Crystal & Space group & System & Method & Remark & Result & experimental value \\
\hline
Nb₂Mo₂CN₃ & P3m1, trigonal & - & PBEsol & - & N(E) within ~0.2 eV of EF 0.400 states/eV per atom & - \\
LuNi₃Si₂ & P6/mmm, hexagonal & - & AM05 & - & N(E) within ~0.2 eV of EF 0.665 states/eV per atom & - \\
Hf5Os4Co & P4/mmm & -3% biaxial strain in the (001) plane & PBEsol & doubtful & N(E) within ~0.2 eV of EF 0.382 states/eV per atom; spin polarization around the Fermi energy 23.30 %; maximum site-projected spin moment 0.932 μ_B; strain energy 35.18 meV/atom & - \\
Sc3Cu2Li & P4/mmm & on the lattice of Sc3Cu2Zn & PBEsol & - & N(E) within ~0.2 eV of EF 0.798 states/eV per atom; Hill shear modulus 35.07 GPa; E_VRH 91.03 GPa; stiffness matrix element C11 118.2 GPa; stiffness matrix element C12 68.52 GPa; stiffness matrix element C13 57.58 GPa & - \\
CrFe₅Ni & R3m, rhombohedral & - & PBEsol & - & N(E) within ~0.2 eV of EF 1.462 states/eV per atom; spin polarization around the Fermi energy -1.75 %; maximum site-projected spin moment 1.796 μ_B & - \\
MoIr₃ & P6₃/mmc, hexagonal & under uniaxial strain of +1.5% in the [1-100] direction & r²SCAN-L & - & N(E) within ~0.2 eV of EF 0.655 states/eV per atom; strain energy 4.600 meV/atom; uniaxial tensile stress (negative in compression) 7.011 GPa & - \\
NiAu₄ & Immm, orthorhombic & fixed PdAu₄ cell & r2SCAN & - & N(E) within ~0.2 eV of EF 0.607 states/eV per atom & - \\
Ge₃S₅Te & P3m1, trigonal & - & HSE06 & - & N(E) within ~0.2 eV of EF 0.183 states/eV per atom & - \\
Hf₃Mo₂C₂N₃ & R3m, rhombohedral & at p = 5 GPa & HSE06 & - & N(E) within ~0.2 eV of EF 0.304 states/eV per atom & - \\
VPt₃ & P6₃/mmc, hexagonal & - & vdW-DF-cx & - & N(E) within ~0.2 eV of EF 1.161 states/eV per atom; spin polarization around the Fermi energy 9.38 %; maximum site-projected spin moment 0.489 μ_B; relative energy vs. the Pm-3m polymorph -5.92 meV/atom & VPt3 (phase not stated): ordered moment 1 μB (for V, 1.7 K, atomically ordered) \\
BaCu₄P₂ & R-3m, rhombohedral & ε_biax = -1% in the (0001) plane & HSE06 & - & N(E) within ~0.2 eV of EF 0.151 states/eV per atom & - \\
FePdMn2N & P4/mmm & - & LDA & - & N(E) within ~0.2 eV of EF 1.239 states/eV per atom; spin polarization around the Fermi energy 3.47 %; maximum site-projected spin moment 2.243 μ_B & - \\
Co₄Ru₅ & I4/mmm, tetragonal & - & LDA & - & N(E) within ~0.2 eV of EF 1.233 states/eV per atom & - \\
MoCo₃SiGe₃ & P1, triclinic & at p = 5 GPa & r2SCAN & - & N(E) within ~0.2 eV of EF 0.749 states/eV per atom & - \\
PbO2 & Fm-3m & - & rSCAN & - & N(E) within ~0.2 eV of EF 0.241 states/eV per atom; avg. Fermi velocity vF 2.115 10⁵ m/s & - \\
Co₂Pd₃Ni & C2/m, monoclinic & - & r2SCAN & - & N(E) within ~0.2 eV of EF 0.867 states/eV per atom; spin polarization around the Fermi energy -70.16 %; maximum site-projected spin moment 2.137 μ_B & - \\